Calculations on one Nb atom on a free-standing trigonal-prismatic (1H) WSe2 monolayer with two adjacent Se top-bottom pairs missing with RPBE on r²SCAN+rVV10 geometries (remark: the same calculation in r2SCAN+rVV10 missed its lab check) yield a binding energy (at its deepest site, against the free atom, positive if bound) of 5.36 eV, an energy relative to the free atom (at the transition state for passing through) of -3.95 eV, an energy relative to an adatom on the pristine sheet (at its deepest site) of -4.13 eV and an energy relative to an adatom on the pristine sheet (at the transition state for passing through) of -2.72 eV. With HSE06+rVV10 on r²SCAN+rVV10 geometries, we obtain for one Re atom on free-standing monolayer 1H-MoS2 with three empty S columns about one ring (remark: the same calculation in r2SCAN+rVV10 missed its lab check; a lower state that displaces an atom of the sheet isn't counted) a binding energy (at its deepest site, against the free atom, positive if bound) of 6.21 eV and an energy relative to an adatom on the pristine sheet (at its deepest site) of -4.89 eV. Calculations on one Ca atom on free-standing monolayer 1H-MoSe2 with two Se vacancies, one in each face and as close as they can be with HSE06+rVV10 on r²SCAN+rVV10 geometries (remark: the same calculation in r2SCAN+rVV10 missed its lab check) yield a binding energy (at its deepest site, against the free atom, positive if bound) of 3.52 eV, an energy relative to the free atom (at the transition state for passing through) of -0.54 eV, an energy relative to an adatom on the pristine sheet (at its deepest site) of -2.30 eV and an energy relative to an adatom on the pristine sheet (at the transition state for passing through) of 0.68 eV. With r2SCAN, we obtain for the substitutional Cu-Cu pair on Mo sites in cubic molybdenum (Mo) (Im-3m) (108-site supercell) (remark: this method missed its lab check on indium's pairs in Cu and Ag) a binding energy (of the most stable configuration found, positive if they attract) of 0.235 eV.